Calculated properties

[rev-vdW-DF2//PBE0-D3(BJ)] the gas-phase reaction SiH2Br2 → SiBr2 + H2 (remark: the same calculation in ωB97M-V missed its lab check on main-group barriers): ΔH‡(298 K), single step = 256.2 kJ/mol
[ωB97M(2)//PBE0-D3(BJ)] gas-phase reaction AlH2(iPr-amd) → AlH(CH3CH(CH3)NC(CH2)NCH(CH3)CH3) + H2, iPr-amd: N,N'-diisopropylacetamidinate (remark: the same calculation in ωB97M-V missed its lab check on main-group barriers): ΔH‡(298 K), single step = 216.9 kJ/mol
[PW6B95-D3(BJ)//ωB97X-D3(BJ)] gas-phase protolysis Ti(N(CH3)2)4 + CH3OH → Ti(N(CH3)2)3(CH3O) + HN(CH3)2 (remark: the same calculation in ωB97M-V missed its lab check on activation energies): enthalpy of activation at 298 K (singlet pathway, from separated reactants) = -4.9 kJ/mol
[CCSD(T)//PBE0-D3(BJ)] gas-phase reaction Rh(acac)(chd) + H2 → RhH(chd) + Hacac, acac: acetylacetonato, chd: 1,3-cyclohexadiene (remark: not checked against measurements; the saddle lies below the separated products; oxidative addition wasn't searched): ΔH‡ (298 K), one step, relative to separated reactants = 112.5 kJ/mol
[r2SCAN-D4//ωB97X-D3(BJ)] gas-phase reaction SiCl3(CH2CH2CH3) + Si(CH3)(OSiH3)3 → SiCl2(CH3)(CH2CH2CH3) + SiCl(OSiH3)3, second reactant: a molecular model of a methyl; surface modeled: a low-k organosilicate (remark: not checked against measurements): enthalpy of activation at 298 K (singlet pathway, from separated reactants) = 265.7 kJ/mol
[PBE0-D3(BJ)] gas-phase reaction Zn(iPr)2 + HF → Zn(iPr)F + C3H8 (remark: not checked against measurements; the barrier from the reactants' complex may be much higher): ΔH‡ (298 K), one step, relative to separated reactants = 25.2 kJ/mol, entropic term ΔS‡ of the one-step barrier at 298 K and 1 bar, measured from separated reactants = -135 J/(mol K)
[PBE0-D3(BJ)] gas-phase reaction AlHF2 → AlF + HF (remark: the same calculation in ωB97M-V missed its lab check on main-group barriers): ΔH‡(298 K), single step = 295.2 kJ/mol, activation entropy of an individual reaction step at 298 K and 1 bar = 12 J/(mol K)
[CCSD(T)//PBE0-D3(BJ)] gas-phase reaction ZrCp2Me2 + NH3 → ZrCp2Me(NH2) + CH4 (remark: not checked against measurements; the barrier from the reactants' complex may be much higher): ΔH‡ (298 K), one step, relative to separated reactants = 68.4 kJ/mol